When GaAl4P5 in I-4m2 (on the lattice of GaAl4As5) is calculated with HSEsol, the calculated energy band gap is 2.3 eV.
We ran DFT-PBEsol on Ca2N2Pd in I4/mmm, No. 139 and found that its electronic density of states near the Fermi level (within about 0.2 eV) is 0.857 states/eV per atom, its direction-averaged ω_p is 3.117 eV, its Drude plasma frequency for light polarized in the basal plane is 3.019 eV, its Drude ħω_p (c-axis component) is 3.305 eV, its bulk resistivity × MFP, directional mean is 12.67 10⁻¹⁶ Ω m² and its bulk resistivity × MFP, basal plane is 13.28 10⁻¹⁶ Ω m².